Simulation summary

* triclinic Au₄In₁₀Bi (P-1, triclinic), neutral Bᵢ center, 30-atom cell: HISS N(E) within ~0.4 eV of EF 0.299 states/eV per atom
* cubic CaCu₄In (F-43m, cubic), neutral v_Ca center, 24-atom cell: DFT-r2SCAN N(E) within ~0.4 eV of EF 0.462 states/eV per atom
* orthorhombic Hf₂Ti₂Al₃ (Cmmm, orthorhombic), Na_Hf center, 1 in 8: DFT-HSE06 N(E) within ~0.4 eV of EF 0.489 states/eV per atom
* TaMo2SnS8 (P-6m2): DFT (LDA) N(E) within ~0.4 eV of EF 0.245 states/eV per atom